First-principles data

Calculations on the (100) facet of HfTi2Ge2 [P4/mbm] (10.4-Å-thick slab) with PBEsol yield an electron work function of 4.0 eV. With HSEsol, we obtain for Sr5N2Se2 [C2/m] a calculated minimum direct band gap of 1.630 eV and a directional harmonic mean hole mass ⟨1/m_h*⟩⁻¹ of 1.546 mₑ. With GW (G0W0@r2SCAN), we obtain for ordered Ge0.75Si0.25 [P21/m] a calculated electronic band gap of 0.8 eV. With PBEsol, we obtain for a Ge-on-Nb substitution (Ge_Nb) in WC-type NbN (1 of 18 replaced) an average DOS within approximately ±0.4 eV of the Fermi level of 0.243 states/eV per atom. With PET-OMat-S (machine-learned potential), we obtain for Cd6NiPtAu4 [I4/mmm] a cell volume per atom of 18 A^3/atom. With r2SCAN, we obtain for KMnCl3 [P21/m] (remark: not the ground state) a lattice parameter along the a axis of 7.387 Å, a b-axis lattice constant of 5.268 Å and a c lattice constant of 8.407 Å. With HSE06, we obtain for a neutral vacancy on the Br sublattice (V_Br) in NaO2Br [P21/c] (32-atom host supercell) a calculated HOMO-LUMO gap of 0.000 eV. Calculations on the (101) facet of HoCuAs2 [P4/nmm] (3.6-Å-thick slab) with PBEsol yield a ⟨d_NN⟩ of 2.516 Å, an extent of the slab's atomic coordinates along the surface normal of 3.177 Å and a minimum atomic pair distance r_min of 2.354 Å.